First-principles data

[G0W0@r2SCAN] Na₃Al₂(PO₄)₃ (C2/c, #15), gap: G0W0, wavelength: 193, thickness: 500: calculated G0W0 band gap used for the scissor correction of the spectrum = 8.94 eV